| Compound | Symmetry | Case | Theory | Remark | Energy of formation [eV] |
|---|---|---|---|---|---|
| vanadium rhenium molybdenum sulfide (V2ReMoS8) | Pmm2, #25 | neutral Mo antisite on the vanadium site (site 1 of 2), vs. pure elements, 24 atoms/cell | HSE06 | doubtful: it includes the strain energy of another functional's geometry | -0.06 |